When the (0001) face of hexagonal CrSi2 (film thickness 8.4 Å) is calculated with rSCAN, the work function is 4.26 eV. Experimentally, CrSi2 (C40, P6222) has a work function of 3.9 eV.
We ran mBEEF on the (010) surface of NiAgIn2 (Imm2) (10.8 Å film) (remark: doubtful: the cell's symmetry or starting geometry may have kept it from a lower structure) and found that its work function is 4.30 eV.
When the (110) face of AlGa3Co4 (P4/mmm, No. 123) (film thickness 10.0 Å) is calculated with r2SCAN meta-GGA, the work function is 4.94 eV.
When the (100) face of GaIr2YSi (P4/nmm, No. 129) (film thickness 10.2 Å) is calculated with r²SCAN+SOC, the work function is 4.21 eV.
When the (100) face of AlB2P2As (I-4m2, No. 119) (film thickness 6.9 Å) is calculated with MVS, the work function is 5.02 eV.
We ran BLYP on the (110) face of Ni4ScMg3 (P4/mmm, No. 123) (film thickness 6.5 Å) and found that its work function is 3.13 eV.
When the (110) face of MoV2 (I4/mmm, No. 139) (film thickness 6.4 Å) is calculated with r2SCAN meta-GGA, the work function is 4.84 eV.
When the (110) face of PdRhFe (P4/nmm, No. 129) (film thickness 5.7 Å) is calculated with HSE12 (remark: doubtful), the work function is 4.57 eV.
When the (001) surface of Ni8InSn2 (Immm) (10.9 Å film) is calculated with r2SCAN meta-GGA, the work function is 4.62 eV.
When the (101) face of FeNaP (P4/nmm, No. 129) (film thickness 6.5 Å) is calculated with GGA-PBEsol, the work function is 3.67 eV.
We ran r²SCAN+SOC on the (11-20) surface of Sc2AsSe (R-3m) (5.7 Å film) and found that its work function is 3.55 eV.
When the (010) face of Ti3Zr2N5 (Immm, No. 71) (film thickness 8.8 Å) is calculated with r²SCAN+SOC, the work function is 2.38 eV.
When the (010) face of Mo2NbTa (Cmm2, No. 35) (film thickness 6.9 Å) is calculated with r2SCAN meta-GGA, the work function is 4.72 eV.
We ran r²SCAN+rVV10 on a 2D sheet of Nb3Te2 (I4/mmm, No. 139) (1 monolayer) and found that its work function is 3.86 eV.
We ran HSE12 on the (101) face of AlNb4B (P4/mcc, No. 124) (film thickness 5.8 Å) and found that its work function is 3.71 eV.
We ran optB86b-vdW on the (110) face of AlFe2W (P4/mmm, No. 123) (film thickness 12.1 Å) and found that its work function is 4.88 eV.